First-principles data

Compound	Symmetry	Theory	ρ$_{calc}$ [g/cm^3]	E$_{compound}$ − E$_{competing}$ phases [meV per atom]
orthorhombic Rb$_{2}$MgCrF$_{6}$	Cmmm, no. 65	r²SCAN+U	4.20	30